Simulation summary

| formula | symmetry | case | functional | calculated bandgap energy [eV] |
|---|---|---|---|---|
| Al₂Ca₃Se₆ | R3 | - | DFT (PBEsol) | 1.6 |
| Mg₂SeTe | I-42d | under 3 GPa pressure | r2SCAN meta-GGA | 3.3 |
| GaAlB2Sb4 | Pmm2 | +2% biaxial strain in the (001) plane | PBE0+SOC | 0.9 |
| B₃AlN₂As₂ | Cm | - | DFT (PBEsol) | 0.0 |